Simulation summary

gas-phase reaction In(NEt2)3 + H2O → In(NEt2)2(OH) + HNEt2 by transition-state theory on PBE0-D3(BJ) (remark: not checked against measurements; the saddle lies below the separated products; the reactants first form a complex; the barrier from the reactants' complex may be much higher; at the collision or kT/h limit) → decadic logarithm of the rate per molecule (s⁻¹) at T = 200 °C with 100 Pa of the co-reactant 7.0